DFT results

a free-standing (111) film of 6 cation layers cut from polar orthorhombic (Pca21) HfO2, polar axis c, with 1 × (OH⁻ added on the positive face and H⁺ added on the negative face), doped with 2 La for Hf and 1 O vacancy per 45 Å² cell, dopants in the middle layers
functional: one-shot HSE06 on r²SCAN+rVV10 orbitals and geometries
remark: not checked against measurements
energy of solution of lanthanum from hexagonal La2O3, forming monoclinic HfO2: 0.362 eV per La

slab model of the monoclinic ZrO2 (111) surface (P21/c, free-standing, 6 cation layers), unpassivated slab, 1 La in place of Zr and 1 interstitial H per 49 Å² in-plane cell, dopants in the topmost cation layer
functional: r²SCAN on r²SCAN+rVV10 geometries
remark: not checked against measurements
solution energy E_sol referenced to h-La2O3, H2O and m-ZrO2: -1.775 eV per La
change in the vacuum level difference across the slab relative to the undoped slab (surface closer to the dopants minus surface farther away): -0.97 eV